Simulation summary

crystal & symmetry & system & theory & remark & result \\
\hline
3C-gallium monophosphide & - & Ag dopant on a Ga site (Ag$_{\mathrm{Ga}}$), charge -2, atom: P with 3 Ga at 2.30 to 2.31 Å and 1 Ag at 2.43 Å, 2.4 Å from the defect & PBEsol ΔSCF on r2SCAN geometries & such values missed their lab check, which had only other elements; one k-point can split like atoms by about 0.3 eV & P 2p core-level binding energy shift from the defect-free crystal -1.05 eV \\
diamond-cubic germanium & Fd$\bar{3}$m, cubic & Ga–P defect pair (Ga$_{\mathrm{Ge}}$–P$_{\mathrm{Ge}}$), at the measured lattice, charge 0, atom: P with 3 Ge at 2.40 Å and 1 Ga at 2.41 Å, part of the defect & HSE06 ΔSCF on r2SCAN geometries & such values missed their lab check, which had only other elements; one k-point can split like atoms by about 0.3 eV & P 2p BE shift referenced to the phosphorus-on-germanium defect with charge +1 -0.49 eV \\